First-principles data

When V₂Ti (space group #139) is calculated with PET-MAD-S 1.6 (machine-learned potential), the elastic constant C11 is 152.7 GPa, the elastic constant C12 is 77.96 GPa, the elastic constant C13 is 81.26 GPa, the elastic constant C33 is 186.2 GPa and the elastic constant C44 is -11.09 GPa.
We ran PET-OMAD-S (machine-learned potential) on V2C (space group R-3m) (remark: doubtful: the cell is unstable against strain in DFT) and found that its elastic constant C11 is 399.5 GPa, its elastic constant C12 is 99.77 GPa, its elastic constant C13 is 155.8 GPa, its elastic constant C33 is 309.6 GPa and its elastic constant C44 is -30.05 GPa.
We ran PET-OMat-S (machine-learned potential) on NaBaAgSnS4 (space group I-4) and found that its elastic constant C11 is 62.13 GPa, its elastic constant C12 is 33.44 GPa, its elastic constant C13 is 25.30 GPa, its elastic constant C33 is 39.06 GPa and its elastic constant C44 is 13.45 GPa.
When Al₃GaN₃P (space group #156) is calculated with rVV10 (remark: doubtful: the cell is unstable against strain in DFT), the elastic constant C11 is 222.2 GPa, the elastic constant C12 is 85.19 GPa, the elastic constant C13 is 17.75 GPa, the elastic constant C33 is 76.54 GPa and the elastic constant C44 is -32.19 GPa.
We ran LDA on MgWO4 (space group I41/a) (remark: doubtful: the cell is unstable against strain in DFT) and found that its elastic constant C11 is 163.4 GPa, its elastic constant C12 is 109.3 GPa, its elastic constant C13 is 85.35 GPa, its elastic constant C33 is 161.8 GPa and its elastic constant C44 is 6.95 GPa.
When Hg2CuSbS4 (space group I-42m) is calculated with PBEsol (remark: doubtful: the cell is unstable against strain in DFT), the elastic constant C11 is 77.08 GPa, the elastic constant C12 is 60.89 GPa, the elastic constant C13 is 57.06 GPa, the elastic constant C33 is 66.08 GPa and the elastic constant C44 is -5.20 GPa.
When HfTiGe (space group #129) is calculated with PET-OMat-S (machine-learned potential), the elastic constant C11 is 113.5 GPa, the elastic constant C12 is 121.0 GPa, the elastic constant C13 is 92.50 GPa, the elastic constant C33 is 212.5 GPa and the elastic constant C44 is 39.64 GPa.
When NaScCdCl6 (space group P3) is calculated with PBEsol (remark: doubtful: the cell is unstable against strain in DFT), the elastic constant C11 is 19.85 GPa, the elastic constant C12 is 35.23 GPa, the elastic constant C13 is 27.41 GPa, the elastic constant C33 is 89.23 GPa and the elastic constant C44 is 16.14 GPa.
We ran PET-OMat-S (machine-learned potential) on MoTiSi (space group #129) (remark: doubtful: the cell is unstable against strain in DFT) and found that its elastic constant C11 is 200.7 GPa, its elastic constant C12 is 221.3 GPa, its elastic constant C13 is 86.90 GPa, its elastic constant C33 is 365.7 GPa and its elastic constant C44 is 61.54 GPa.
We ran PBEsol on AlGaZn₂Li (space group #119) (remark: doubtful: the cell is unstable against strain in DFT) and found that its elastic constant C11 is 30.05 GPa, its elastic constant C12 is 88.96 GPa, its elastic constant C13 is 44.56 GPa, its elastic constant C33 is 121.6 GPa and its elastic constant C44 is 19.38 GPa.
We ran HSE06 on CuPtAgAl (space group F-43m) (remark: doubtful: the cell is unstable against strain in DFT) and found that its elastic constant C11 is 148.9 GPa, its elastic constant C12 is 153.4 GPa and its elastic constant C44 is 44.77 GPa.
We ran PET-OMAD-S (machine-learned potential) on Hf2Sn (space group I4/mmm) and found that its elastic constant C11 is 126.0 GPa, its elastic constant C12 is 140.1 GPa, its elastic constant C13 is 78.05 GPa, its elastic constant C33 is 176.5 GPa and its elastic constant C44 is 88.39 GPa.
When ZnTa₅ (space group #189) is calculated with PET-MAD-S 1.6 (machine-learned potential), the elastic constant C11 is 68.19 GPa, the elastic constant C12 is 317.4 GPa, the elastic constant C13 is 103.6 GPa, the elastic constant C33 is 251.7 GPa and the elastic constant C44 is 23.13 GPa.
When Co₅WTi₄ (space group #123) is calculated with SevenNet-0 (machine-learned potential), the elastic constant C11 is 175.2 GPa, the elastic constant C12 is 175.1 GPa, the elastic constant C13 is 173.2 GPa, the elastic constant C33 is 200.8 GPa and the elastic constant C44 is 25.99 GPa.
When Ga₂Ag₂Sc (space group #139) is calculated with PET-MAD-S 1.6 (machine-learned potential) (remark: doubtful: the cell is unstable against strain in DFT), the elastic constant C11 is 75.87 GPa, the elastic constant C12 is 110.7 GPa, the elastic constant C13 is 68.88 GPa, the elastic constant C33 is 142.1 GPa and the elastic constant C44 is 35.82 GPa.
When GaInTiY (space group #216) is calculated with MACE-MPA-0 (machine-learned potential) (remark: not the ground state), the elastic constant C11 is 42.33 GPa, the elastic constant C12 is 64.54 GPa and the elastic constant C44 is 14.66 GPa.
When ZnCaSi₂ (space group #166) is calculated with PET-OMAD-S (machine-learned potential) (remark: doubtful: the cell is unstable against strain in DFT), the elastic constant C11 is 75.96 GPa, the elastic constant C12 is 101.2 GPa, the elastic constant C13 is 12.55 GPa, the elastic constant C33 is 120.3 GPa and the elastic constant C44 is 4.11 GPa.
We ran PBEsol on Cu₂ScYO₂S₂ (space group #99) (remark: doubtful: the cell is unstable against strain in DFT) and found that its elastic constant C11 is 213.1 GPa, its elastic constant C12 is 64.90 GPa, its elastic constant C13 is 67.58 GPa, its elastic constant C33 is 135.7 GPa and its elastic constant C44 is -21.59 GPa.
When SrPbF₆ (strontium hexafluoroplumbate) (space group #166) is calculated with PET-MAD-S 1.6+D3(BJ) (machine-learned potential) (remark: doubtful: the cell is unstable against strain in DFT), the elastic constant C11 is 72.79 GPa, the elastic constant C12 is 70.64 GPa, the elastic constant C13 is 34.80 GPa, the elastic constant C33 is 139.6 GPa and the elastic constant C44 is 11.69 GPa.
When Al₃Mo (space group #194) is calculated with PET-OMat-S (machine-learned potential) (remark: doubtful: the cell is unstable against strain in DFT), the elastic constant C11 is 99.55 GPa, the elastic constant C12 is 269.5 GPa, the elastic constant C13 is 32.44 GPa, the elastic constant C33 is 186.0 GPa and the elastic constant C44 is 31.41 GPa.
When Ti6Ga2O (space group P-3m1) is calculated with PBEsol (remark: doubtful: the cell is unstable against strain in DFT), the elastic constant C11 is 91.74 GPa, the elastic constant C12 is 256.2 GPa, the elastic constant C13 is 80.42 GPa, the elastic constant C33 is 277.7 GPa and the elastic constant C44 is 42.14 GPa.
We ran PET-OMAD-S (machine-learned potential) on CaBa₂B₂O₆ (space group #166) and found that its elastic constant C11 is 161.0 GPa, its elastic constant C12 is 116.3 GPa, its elastic constant C13 is 51.46 GPa, its elastic constant C33 is 75.56 GPa and its elastic constant C44 is 13.46 GPa.
When GaAgAuPd (space group #119) is calculated with PBEsol (remark: doubtful: the cell is unstable against strain in DFT), the elastic constant C11 is 124.9 GPa, the elastic constant C12 is 194.2 GPa, the elastic constant C13 is 140.3 GPa, the elastic constant C33 is 171.7 GPa and the elastic constant C44 is 36.22 GPa.
When CuGaO₂ (copper gallium oxide) (space group #12) is calculated with PBEsol, the elastic constant C11 is 246.3 GPa, the elastic constant C12 is 88.06 GPa, the elastic constant C13 is 110.5 GPa, the elastic constant C33 is 505.6 GPa and the elastic constant C44 is 30.49 GPa.